Calculations on an O atom (bonded to 3 In and 1 Zn; 3.51 Å from the defect) at interstitial H (charge -1; as a hydroxyl; nearest metals Ga at 2.7 Å, Zn at 2.7 Å, In at 2.8 Å, In at 3.0 Å and In at 3.2 Å) in amorphous 10:1:1 indium-gallium-zinc oxide with LAK on r2SCAN geometries (remark: such values missed their lab check; a learned potential made the glass; it may ionize in a larger cell; metals trap two of the electrons, and in HSE06 such forms are almost never as stable as charge +1; includes a lasting rearrangement of the glass) yield a quadrupole coupling C_Q of ¹⁷O of -1.41 MHz.